DFT results

Ge(OSiH3)3-SiH3 + CH3C(O)OOH reaction in water (Ge–Si bond oxidation, cluster model of SiGe under native oxide), 3 additional explicit water molecules, 1 M etchant, stepwise oxidation | ωB97M-V/SMD//B3LYP-D4 (remark: this method missed its lab check) | relative Gibbs energy of the pre-reactive complex (25 °C, separated reactants as zero): 19.0 kJ mol⁻¹ | Gibbs free energy of the first intermediate (bond intact) relative to the separated reactants at 25 °C: 19.0 kJ mol⁻¹ | ΔG(TS2, Ge–Si cleavage + H transfer) vs. separated reactants at 25 °C: 24.4 kJ mol⁻¹ | relative Gibbs free energy of intermediate 2 at 25 °C (bond broken and not replaced, separated reactants = 0): -8.4 kJ mol⁻¹ | Gibbs energy of the third transition state relative to the separated reactants (2 Ge-O bonds form and O-O breaks, 25 °C): 47.8 kJ/mol | Gibbs energy ΔG of the post-reactive complex relative to the reactants at infinite separation (25 °C): -421.3 kJ mol⁻¹
dissociation of adsorbed MoO2Cl2 into adsorbed MoO2Cl and Cl on NH-precovered Mo(110) (10.7 NH per nm²), surface cell area 1.12 nm² | harmonic transition-state theory on RPBE//rev-vdW-DF2 (remark: the layer rearranges into a higher form than its reference, and a lower one may exist; only an estimate, as no saddle converged; may be too fast, as any rise to the separated fragments isn't counted) | log10(k_1/s⁻¹), forward step, T = 200 °C: 6.0 | log10(k_1/s⁻¹), forward step, T = 300 °C: 7.3 | log10(k_1/s⁻¹), forward step, T = 400 °C: 8.2 | common logarithm of the reaction probability per surface collision from the gas phase at 300 °C, layer blocking not included: -7.8
amorphous oxide with a metal composition of In:Ga:Zn = 1:1:4, O atom (bonded to 1 Ga and 3 Zn; to 1 Ga and 2 Zn without the defect; 2.76 Å from the defect) at an O vacancy holding two H (charge +2; as one H on metal and a hydroxyl; the missing O was bonded to 2 Ga and 1 Zn; nearest metals Ga at 1.8 Å, Zn at 1.9 Å, Ga at 2.0 Å, Ga at 3.2 Å and Ga at 3.4 Å) | LAK on r2SCAN geometries (remark: such values missed their lab check; a learned potential made the glass) | ¹⁷O quadrupolar coupling constant C_Q: -3.29 MHz
amorphous SiO2 of low density, one Cl2 molecule, at one cell's bottleneck, in a ring of 10 Si and 10 O atoms, centred 2.78 Å from the nearest atom of the undisturbed glass, closest contact Cl to O 2.86 Å | rev-vdW-DF2 on r2SCAN+rVV10 geometries (remark: not checked against measurements; the glass is a bond-switching model) | permeation activation energy E_P (maximum along the most favorable pathway through the glass, measured from the free gas): -0.01 eV | migration barrier from the lowest-energy site to the highest saddle point on the most favorable path through the glass: 0.47 eV
Pca2₁ ZrO2 with 3.12% C on the cation sites, 0 GPa, Zr31CO64 quasirandom supercell, single configuration | r2SCAN+rVV10 (remark: not checked against measurements) | Hill average of the bulk modulus, K_H: 204 GPa | Hill-averaged shear modulus: 101 GPa
low-density amorphous structure of InGaZnO4 at 5.53 grams per cubic centimetre, In atom (bonded to 6 O at 2.08 to 2.49 Å), no defects, quench #1 | r2SCAN (remark: such values missed their lab check, which had only other elements; a learned potential made the glass; the sign means little, as η is near 1) | nuclear quadrupole interaction constant C_Q(¹¹⁵In): -139 MHz | η (EFG): 1
interstitial N at the coincidence interface of Pnma NiSi(010) with Ta-terminated WC-type TaN(0001), areal solute density 1/1.42 nm⁻², commensurate 5:19 surface cells, θ = 7.4°, ε(TaN) = 3.5%, -3% | r2SCAN (remark: not checked against measurements; an idealized interface, with no sites tried inside the TaN; the host has moments that may be an artifact; the conductor would break within itself first) | E_seg,FS (interstitial site in bulk NiSi, solute on the NiSi fracture surface, negative if favourable): -2.21 eV
gas-phase reaction GeCl4(OMe2) → GeCl4 + Me2O | ωB97M(2)//PBE0-D3(BJ) (remark: not checked against measurements; a ligand is only loosely held) | BDE at 298 K: 14.2 kJ mol⁻¹
bare RuAl(110), surface Ru atom (bonded to 6 Al and 4 Ru, and to C and Ga of the adsorbate; 0.2 Å above the adsorbate-free surface's top heavy atom; one of 2 alike) beside intact adsorbed GaMe3, coverage 1.00 per nm² | RPBE ΔSCF on r2SCAN+rVV10 geometries (remark: its lab check passed, but had no case like this; its calibration, in a metal, may not carry over; at best metastable, as a reacted form is lower) | Ru 3d5/2 core-level binding energy relative to E_F (calibrated against one experimental peak): 278.82 eV
amorphous Al2O3 with 7.2 OH per nm², MoO2Cl2 adsorbed on a full inhibitor layer of 1,2-ethanedithiol (bound by ethanedithiol + OH* → C2H5S2* + H2O; 2.7 per nm²), less one molecule per cell,, 1.11 nm² cell | HSE06-D3(BJ)//r2SCAN+rVV10 (remark: not checked against measurements; one patch of a glass that a learned potential made; the slab has a lower form) | non-dissociative adsorption energy (negative if bound): -1.63 eV
bare (100) face of TiN, surface Ti atom (bonded to 5 N, and to Cl of the adsorbate; 0.1 Å below the adsorbate-free surface's top heavy atom; one of 3 alike) beside intact adsorbed SiHCl3, adsorbed at an areal density of 0.86/nm² | r2SCAN on r2SCAN+rVV10 geometries (remark: at best metastable, as a reacted form is lower) | Bader charge on Ti in the ground state: 1.81 e | final-state Bader charge of Ti, including the core-hole charge: 1.43 e | range of initial-state Ti 2p3/2 core-level shifts among like atoms (max − min): 0.06 eV
a-TiO2 slab with 4.1 surface OH per nm², reaction Mo(MeCp)(CO)2(NO) → Mo(CO)2(NO)* + MeCp* (Mo(MeCp)(CO)2(NO) = dicarbonyl(methylcyclopentadienyl)(nitrosyl)molybdenum), 1.46 nm² supercell | r2SCAN+rVV10 (remark: not checked against measurements; one patch of a glass that a learned potential made) | adsorbed-product state energy with respect to the isolated reactants (with annealing of the surface): -0.32 eV